Computed values

* tungsten growth via WCl₅(gas) + 5/3 (CH₃)₂NNH₂(gas) → W(solid) + 5/3 CH₃NCH₂(gas) + 5/6 N₂(gas) + 5 HCl(gas): rev-vdW-DF2 (remark: this method missed its lab check, putting depositions too far uphill) E_elec(products) − E_elec(reactants) 1.63 eV, reaction free energy ΔG(T = 200 °C, p_i = 1 bar for each gas) -2.26 eV, reaction free energy ΔG(T = 300 °C, p_i = 1 bar for each gas) -2.93 eV, reaction free energy ΔG(T = 400 °C, p_i = 1 bar for each gas) -3.61 eV
* gallium phosphide, substitutional N on the P site adjacent to substitutional Zn on the Ga site, charge -1, C3v symmetry, atom: the defect's N, with 3 Ga and 1 Zn as neighbours: r²SCAN Einstein frequency along the stiffest axis (all other atoms fixed) 506 cm⁻¹, single-atom vibrational frequency along the axis of intermediate stiffness with all other atoms frozen 505 cm⁻¹, lowest vibrational wavenumber from the single-atom partial Hessian (all other atoms frozen) 424 cm⁻¹
* first transition state (TS1) along the pathway by which H₃PO₄ breaks the Hf–O bond of Hf(OH)₃-OHf(OH)₃ (a cluster representing HfO₂) in water, 3 further explicit waters, etchant at 1 mol/L, a path on which the metal first binds the new group; at this point: Hf-O forms: B3LYP-D4/C-PCM magnitude of the imaginary wavenumber 67 cm⁻¹
* N vacancy near the SiO₂/GaN interface, polar faces of GaN, at a depth of 1.3 Å in GaN, measured from interface 1 between its Ga face (0001) and SiO₂: HISS (remark: one site in one model; a metastable level in HSE06; the defect moves or rebonds away from this site; includes a wider rearrangement of the stack; an unsure charge correction; the same calculation in HSE06 missed its lab check) trap energy E_T − E_V for the +3/+2 transition, with respect to the GaN valence band 2.72 eV, trap energy E_T − E_V for the +2/+1 transition, with respect to the GaN valence band 2.25 eV
* one H₂ molecule on a freestanding defect-free 1H-MoTe₂ single layer, physisorbed: r²SCAN+rVV10 theoretical band gap at Γ for a periodic sheet of 63 atoms 1.16 eV
* amorphous indium gallium zinc oxide with an atomic ratio of In:Ga:Zn = 3:2:1, O atom (bonded to 2 In and 1 Ga; 3.92 Å from the defect) at an O vacancy (charge 0; the missing O was bonded to 1 In, 1 Ga and 1 Zn; nearest metals Zn at 2.1 Å, In at 2.3 Å, Ga at 2.5 Å, Ga at 2.6 Å and Zn at 3.2 Å): LAK on r²SCAN geometries (remark: such values missed their lab check; a learned potential made the glass) C_Q (e²qQ/h) of ¹⁷O -3.30 MHz
* a-MgAl₂O₄, one Kr atom, at one cell's bottleneck, in a ring of 5 Al and 5 O atoms, centred 1.59 Å from the nearest atom of the undisturbed glass, closest contact Kr to O 2.54 Å: r²SCAN on r²SCAN+rVV10 geometries (remark: not checked against measurements; a learned potential made the glass; bonds of the glass change; a lower path may be missing; the top is approximate, as no saddle converged) permeation barrier (highest point on the lowest-barrier path through the glass, relative to the free gas) 5.55 eV, migration energy E_m (deepest site to the peak of the lowest-barrier path across the glass) 4.02 eV
* wurtzite GaN with Mg on 8.33% of the cation sites and Ti on 8.33% of the cation sites, (0001) film at 0% biaxial strain, one quasi-random Ga40Mg4Ti4N48 cell, uniform polarization reversal through the layered hexagonal structure: r²SCAN+rVV10 (remark: not checked against measurements) ferroelectric switching barrier 456.0 meV per formula unit, relative energy of the reversed state (initial state = 0, dopants not redistributed) 3.2 meV per formula unit, half of the polarisation reversal 2P_s along the c-axis 130.9 μC/cm2
* F/NH-terminated a-Si₃N₄ (4.3 F/nm², 4.3 NH/nm²), etch step (*N)SiF3 + HF(g) + H2O(g) → *NH + H2O(g) + SiF4(g) (HF breaking the last Si-N back bond, with H2O as the proton's relay; once the site has reacted with 2 HF), reacting Si initially has nearest neighbors F at 1.57, 1.57 and 1.58 Å and N at 1.68 Å and loses its bond to the one at 1.68 Å, 1.16 nm² cell: r²SCAN+rVV10 (remark: this method missed its lab check on barriers; a higher saddle may lie on the way; its edge-sharing tetrahedra may be unusually reactive; one patch of a glass that a learned potential made; one site of one small amorphous model; the reference surface relaxed to a lower form; the surface is metastable, as it has a lower form) activation barrier relative to the adsorbed reactants 1.02 eV, transition-state energy relative to the separated reactants -0.18 eV, backward barrier from the surface-bound products 1.55 eV, overall reaction barrier, taken as the greatest climb from any state to a later one on the energy profile including desorption 1.31 eV
* ordered Hf₀.₅Zr₀.₅O₂ [Pc, #7], vacant O site adjacent to a vacant Zr site, O site, 1 Hf + 2 Zr neighbours at a mean 2.11 Å, net moment 0 μB at charge -2 and 1 μB at charge -3: r²SCAN (remark: such barriers missed their lab check, and real ones can be far lower) classical electron trapping barrier from configuration-coordinate potential energy curves, defect charge -2 before capture 0.13 eV
* amorphous Ga-Zn mixed oxide with a molar Ga-to-Zn ratio of 2:1, O atom (bonded to 2 Ga and 1 Zn; to 2 Ga and 2 Zn without the defect; 2.94 Å from the defect) at an O vacancy (charge +2; the missing O was bonded to 3 Ga; nearest metals Ga at 2.5 Å, Ga at 3.3 Å, Zn at 3.3 Å, Zn at 3.4 Å and Ga at 3.5 Å): HSE06 on r²SCAN geometries (remark: such values missed their lab check; a learned potential made the glass; includes a lasting rearrangement of the glass) C_Q (e²qQ/h) of ¹⁷O 4.25 MHz
* C [Fd-3m], W on C's site, net spin 1 μB at charge +1 and 2 μB at charge 0: r²SCAN ΔQ (+1/0) 0.33 amu^½ Å, largest atomic displacement between the +1 and 0 charge states 0.02 Å
* clean Ir(111) surface, band of the Mo-O stretch of O bonded to Ir and Mo (one mode per cell) at the reacting site after the step MoO2Cl* → MoO2* + Cl* (earlier: MoO2Cl2 dissociates at its bond to Cl), 1.0 nm² surface cell: r²SCAN+rVV10 (remark: not checked against measurements; the product may have lower forms) infrared intensity I_⊥ (per cell, field perpendicular to the surface plane) 0.2 km/mol
* F-terminated α-Al₂O₃(0001) (10.2 F/nm²), ligand transfer F* + SiCl(CH3)3 → Cl* + SiF(CH3)3, which hands Cl to a top Al atom (originally bonded to 2 O and 2 F), 1.37 nm² supercell: rev-vdW-DF2//r²SCAN+rVV10 (remark: r2SCAN+rVV10 missed its lab check on barriers; the starting site has a lower form) activation barrier relative to the adsorbed state 0.46 eV, transition-state energy relative to the separated reactants -0.24 eV, backward barrier from the adsorbed product state 0.64 eV
* loss of one H atom from adsorbed (CH₃)₂NNH₂ to the Mo(110) surface, leaving CH₃N(CH₂)NH₂* and H*, at a CH₂CHCH₂ precoverage of 2.7 per nm², supercell area of 1.12 nm²: harmonic transition-state theory on RPBE//rev-vdW-DF2 (remark: any barrier to entering the layer is left out; may be too fast, as any rise to the separated fragments isn't counted) log10 γ (reaction probability per gas-phase collision with the surface, no blocking by the layer, 300 °C) -13.1
* Ru(0001) with hcp-site O at one-quarter-monolayer coverage in a (2×2) arrangement, band of the rock of CH3 bonded to N (mixed with the antisymmetric deformation of CH3 bonded to N; the higher in wavenumber of 2 such; 4 modes per cell) at the reacting site after the step Ti(NMe2)4 → Ti(NMe2)3* + NMe2*, 1.0 nm² surface cell: r²SCAN+rVV10 (remark: such values missed their lab check in r2SCAN+rVV10; the product may have lower forms) harmonic wave number of the lowest-energy mode in the band 1210 cm⁻¹, harmonic wave number of the uppermost mode in the band 1262 cm⁻¹
* Sn-O bond breaking in Sn(OH)₃-OGa(OH)₂(H₂O) by aqueous H₃PO₄, as a cluster model of an oxide of In, Ga, Zn or Sn (IGZO, ITO and the like), microsolvated by 3 extra waters, 1 mol/L etchant, metal binds the entering ligand first: PBE0-D3(BJ)/SMD//B3LYP-D4 (remark: this method missed its lab check; includes the metal's uptake of water; the metal may hold too few waters; forms with a further bridge, which can be much lower, were left out) G(reactant complex) − G(separated reactants) at 25 °C -67.4 kJ mol⁻¹, free energy of the Sn–O bond-forming transition state TS1 relative to the isolated reactants at 25 °C -44.6 kJ mol⁻¹, relative free energy of the pre-cleavage intermediate carrying a new non-aqua ligand on the metal (25 °C, sum of isolated reactants set to zero) -101.1 kJ mol⁻¹, Gibbs free energy of TS2 (Sn–O bond cleavage with 2 H transfers) relative to the separated reactants at 25 °C -39.7 kJ mol⁻¹, relative free energy of the product complex (PC) at 25 °C, with the sum of the isolated reactants set to zero -77.4 kJ mol⁻¹
* alpha-antimony telluride, substitutional Pt on the Sb site: HSE06 nearest-neighbor Pt-Te distance (charge state +1) 2.70 Å, platinum displacement from the lattice site in the +1 charge state 0.34 Å, nearest-neighbor Pt-Te distance (charge state -1) 2.65 Å, platinum displacement from the lattice site in the -1 charge state 0.26 Å
* HCl* → Cl* + H* step on Si-terminated IrSi(011) (axis convention b < a < c) carrying a preadsorbed fluorine density of 12.7 per nm², supercell area of 1.57 nm²: harmonic transition-state theory on optB88-vdW//rev-vdW-DF2 (remark: the same calculation in rev-vdW-DF2 missed its lab check on clean surfaces' barriers; the surface itself rearranges; the layer rearranges into a lower form than its reference; the layer has a lower arrangement that the search missed; counts from the reactant's rearranged layer; the search may have missed a lower arrangement of the layer; may include a further rebuilding of the surface; the layer is metastable; only an estimate, as no saddle converged) log10 of the forward rate coefficient in s⁻¹ at 200 °C 9.4, log10 of the forward rate coefficient in s⁻¹ at 300 °C 9.6, log10 of the forward rate coefficient in s⁻¹ at 400 °C 9.8
* niobium trialuminide [I4/mmm, #139], substitutional Hf on the Al site, most stable of the symmetry-inequivalent sites: optB86b-vdW on r²SCAN geometries (remark: not checked against measurements) defect formation energy of dissolved Hf, chemical potentials fixed by bulk Hf and bulk Al 0.84 eV
* palladium monosilicide [Pnma, #62], free-standing [001] NW (diameter 0.43 nm), 6 atoms per unit cell, composition Pd₃Si₃, T = 300 K, transport along the wire axis: r²SCAN (remark: not checked against measurements; partly reconstructed from the ideal cut; gapped, so only thermal carriers conduct and the value is very unsure) ballistic Landauer conductance 0.000 G₀, ballistic conductance per unit area 0.000 ×10¹⁵ S/m², ratio of ballistic conductance per cross-sectional area to that of the bulk 0.000, conductivity relative to bulk at the same constant relaxation time 0.000
* the reaction Si2H6* → 2 SiH3* on Rh(211) precovered with 1.7 hfac per nm², 1.78 nm² cell, hfac: hexafluoroacetylacetonate: harmonic transition-state theory on RPBE//rev-vdW-DF2 (remark: an adsorbed state may be short-lived; the layer has a lower arrangement that the search missed; the layer rearranges into a higher form than its reference, and a lower one may exist; the search may have missed a lower arrangement of the layer; the path may rise further; only an estimate, as no saddle converged) log10 of the reverse rate constant in s⁻¹ at 300 °C, per site at unit coverages -28.2
* interstitial F at the coincidence interface of tetragonal MoSi2(110) with two sheets of graphene, one solute atom per 0.71 nm², matched at 4:13 surface cells, rotated by 13.9°, graphene strained by 2.1% and 1.8%: r²SCAN+rVV10 (remark: not checked against measurements; an idealized interface, with no sites tried inside the graphene) free-surface segregation energy from an interstitial site in bulk MoSi2 (negative if bound) (solute on the graphene fracture surface) -3.08 eV
* aqueous oxidation of the Si-H bond of SiH(CH3)2-H (a cluster model of hydrogen-rich SiC or SiCO) by HO2⁻, 3 extra explicit waters, c(etchant) = 1 mol/L, oxidation in one step: LC-ωPBE-D3(BJ)/SMD//B3LYP-D4 (remark: this method missed its lab check) Gibbs energy of activation at 25 °C taken as the largest increase from the reactants or any preceding minimum 112.5 kJ mol⁻¹, log10 of the per-bond transition state theory rate in s⁻¹ at 25 °C in 1 M etchant -6.9
* aluminum nitride, substitutional Ti on the Al site adjacent to an interstitial H atom, Q = +1, S = 1/2, point group ~Cs: r²SCAN on HSE06 geometries (remark: this charge is never the stable one) total spin population on the Al atoms 0.05 electrons, total spin population on the H atoms 0.01 electrons, total spin population on the N atoms 0.08 electrons, total spin population on the Ti atoms 0.87 electrons
* zinc-blende InP [F-43m], B on P's site, neutral, 2 unpaired electrons, 1e20 defects/cm³: HSE06 (partly with r²SCAN force constants) + T-matrix and Boltzmann transport (remark: the same calculation in r2SCAN missed its lab check; leaves out scattering by the defect's spin or reorientation; rough, as its electronic state depends on the k-points) lattice thermal conductivity reduction at room temperature 77 %, increase in thermal resistivity at room temperature 47 m K/kW
* aqueous reaction with reactants HCl and Ti(OH)(OSiH₃)₃ and products SiH₃(OH) and TiCl(OH)(OSiH₃)₂, undissociated solutes at 1 mol L⁻¹ in pure water, no explicit solvent molecules: LC-ωPBE-D3(BJ)/SMD//B3LYP-D4 (remark: checked against only a few measurements) ΔG_rxn at 25 °C -14.0 kJ mol⁻¹
* hydroxylated m-HfO₂(1̄11) (2.3 terminal OH nm⁻², 2.3 bridging OH nm⁻²), reaction O-H* + Mn(EtCp)2 → O-Mn(EtCp)* + EtCpH (first ligand exchange), 1.31 nm² supercell: RPBE//r²SCAN+rVV10 (remark: not checked against measurements; a bond of the adsorbed molecule has already changed; the gas's spin state is unsure) E_ads of the unreacted molecule (negative = bound) 0.89 eV
* tantalum nitride [P6̄2m, #189], V_Ta–C complex, the lowest of the inequivalent Ta sites, C next to 1 N, host N displaced off the lattice sites, including the vacancy's formation, C taken from diamond, removed Ta referred to the pure element: PBEsol on rescaled r²SCAN geometries (remark: not checked against measurements; a site further from the vacancy may bind it more) dissolution energy neglecting zero-point vibrations 5.73 eV
* a shorted capacitor of polar (Pca21) Hf0.5Zr0.5O2 (001) between O-ended IrO2(100) electrodes, 8 cation planes thick, ordered alloy, rutile IrO2 strained to fit the film, abrupt single-domain model, polarization counted from cubic fluorite, with 1/2 O added for each outermost cation at its top interface, polarized toward the top interface: RPBE on r²SCAN+rVV10 geometries (remark: not checked against measurements; an electrode reconstructed; the reference film became distorted at an interface; includes any change in the interface's reconstruction) energy relative to the stoichiometric interface (O₂ reference at 0 K, uncorrected) -0.36 eV per O added
* antipolar orthorhombic (Pbca) Hf0.5Zr0.5O2 with Mg on 6.25% of the cation sites and Nb on 12.5% of the cation sites, stress-free, one quasi-random Hf13Zr13Nb4Mg2O64 cell: r²SCAN+rVV10 volume per cation 32.80 Å3
* F dopant at the O site of amorphous In-Zn-O with cation ratio In:Zn = 1:5, at an O site with original Zn–O bonds of 1.98 and 2.01 Å and In–O bonds of 2.16 and 2.23 Å: HSE06 (remark: a learned potential made the glass; not checked against measurements; one site in one model) Fermi level, counted upwards from the conduction band minimum, at which the ion takes two electrons and parts into a neutral O vacancy and a distant ion (charge +1) 0.62 eV